First-principles data

amorphous 2:2:1 indium-gallium-zinc oxide, O atom (bonded to 1 In and 2 Ga; 3.76 Å from the defect) at interstitial H (charge +1; as a hydroxyl; nearest metals Ga at 2.4 Å, In at 2.5 Å, Zn at 2.8 Å, Ga at 2.9 Å and In at 3.4 Å) | r2SCAN (remark: not checked against measurements; a learned potential made the glass; without the cell's charged background, about 0.2 eV higher per unit of positive charge; with the core hole its sign may differ) | O 1s binding energy shift in the initial-state approximation, relative to the O mean in the pristine film: 0.67 eV | defect-induced initial-state shift in the O 1s binding energy of the same atom: 0.33 eV
amorphous InGaZnO4 (cooled at 270 K/ps), O atom (bonded to 2 Ga and 1 Zn; to 1 In, 2 Ga and 1 Zn without the defect; 3.44 Å from the defect) at interstitial H (charge -1; as a hydroxyl; nearest metals Ga at 2.5 Å, Zn at 2.6 Å, Zn at 2.7 Å, In at 2.7 Å and Zn at 2.8 Å) | r2SCAN (remark: not checked against measurements; a learned potential made the glass; it may ionize in a larger cell; metals trap two of the electrons, and in HSE06 such forms are almost never as stable as charge +1; includes a lasting rearrangement of the glass; without the cell's charged background, about 0.2 eV higher per unit of positive charge; with the core hole its sign may differ) | O 1s binding energy shift in the initial-state approximation, relative to the O mean in the pristine film: 0.41 eV | defect-induced initial-state shift in the O 1s binding energy of the same atom: 0.08 eV
amorphous 1:1:2 indium-gallium-zinc oxide, O atom (bonded to 2 In and 2 Zn; 3.20 Å from the defect) at interstitial H (charge +1; as a hydroxyl; nearest metals Zn at 2.5 Å, Zn at 2.6 Å, Zn at 2.6 Å, Zn at 2.9 Å and Zn at 3.0 Å) | r2SCAN (remark: not checked against measurements; a learned potential made the glass; includes a lasting rearrangement of the glass; without the cell's charged background, about 0.2 eV higher per unit of positive charge; with the core hole its sign may differ) | O 1s binding energy shift in the initial-state approximation, relative to the O mean in the pristine film: 0.07 eV | defect-induced initial-state shift in the O 1s binding energy of the same atom: -0.12 eV
amorphous 1:3:6 indium-gallium-zinc oxide, O atom (bonded to 2 Ga and 2 Zn; to 2 Ga and 1 Zn without the defect; 2.48 Å from the defect) at interstitial H (charge -1; as H on metal; nearest metals Ga at 1.7 Å, Zn at 1.8 Å, Ga at 2.2 Å, Ga at 2.6 Å and In at 3.5 Å) | r2SCAN (remark: not checked against measurements; a learned potential made the glass; usually not the lowest form at this charge; without the cell's charged background, about 0.2 eV higher per unit of positive charge; with the core hole its sign may differ) | O 1s binding energy shift in the initial-state approximation, relative to the O mean in the pristine film: -0.56 eV | defect-induced initial-state shift in the O 1s binding energy of the same atom: -0.21 eV
amorphous Ga2O3, O atom (bonded to 4 Ga; 2.96 Å from the defect) at an O vacancy holding one H (charge +1; as H on metal; the missing O was bonded to 3 Ga; nearest metals Ga at 1.9 Å, Ga at 2.2 Å, Ga at 2.3 Å, Ga at 3.3 Å and Ga at 3.7 Å) | r2SCAN (remark: not checked against measurements; a learned potential made the glass; without the cell's charged background, about 0.2 eV higher per unit of positive charge; with the core hole its sign may differ) | O 1s binding energy shift in the initial-state approximation, relative to the O mean in the pristine film: 0.36 eV | defect-induced initial-state shift in the O 1s binding energy of the same atom: 0.06 eV
amorphous In-Ga-Zn oxide (In:Ga:Zn = 3:1:2), O atom (bonded to 3 In and 1 Zn; to 2 In and 1 Zn without the defect; 3.56 Å from the defect) at an O vacancy (charge 0; the missing O was bonded to 3 In and 1 Zn; nearest metals Zn at 1.6 Å, In at 1.9 Å, In at 2.5 Å, In at 2.9 Å and In at 3.1 Å) | r2SCAN (remark: not checked against measurements; a learned potential made the glass; it may ionize in a larger cell; with the core hole its sign may differ) | O 1s binding energy shift in the initial-state approximation, relative to the O mean in the pristine film: 0.47 eV | defect-induced initial-state shift in the O 1s binding energy of the same atom: 0.39 eV
amorphous 4:2:3 indium-gallium-zinc oxide, O atom (bonded to 2 In and 2 Zn; 2.94 Å from the defect) at interstitial H (charge -1; as a hydroxyl; nearest metals In at 2.4 Å, In at 2.5 Å, Ga at 2.9 Å, Ga at 2.9 Å and In at 3.1 Å) | r2SCAN (remark: not checked against measurements; a learned potential made the glass; it may ionize in a larger cell; metals trap two of the electrons, and in HSE06 such forms are almost never as stable as charge +1; includes a lasting rearrangement of the glass; without the cell's charged background, about 0.2 eV higher per unit of positive charge; with the core hole its sign may differ) | O 1s binding energy shift in the initial-state approximation, relative to the O mean in the pristine film: 0.05 eV | defect-induced initial-state shift in the O 1s binding energy of the same atom: -0.02 eV
amorphous 1:1:4 indium-gallium-zinc oxide, O atom (bonded to 1 In and 2 Zn; to 1 In and 3 Zn without the defect; 2.49 Å from the defect) at an O vacancy holding one H (charge +1; as H on metal; the missing O was bonded to 1 Ga and 3 Zn; nearest metals Ga at 1.7 Å, Zn at 1.9 Å, Zn at 2.5 Å, Zn at 2.6 Å and Zn at 3.2 Å) | r2SCAN (remark: not checked against measurements; a learned potential made the glass; includes a lasting rearrangement of the glass; without the cell's charged background, about 0.2 eV higher per unit of positive charge; with the core hole its sign may differ) | O 1s binding energy shift in the initial-state approximation, relative to the O mean in the pristine film: -0.18 eV | defect-induced initial-state shift in the O 1s binding energy of the same atom: 0.23 eV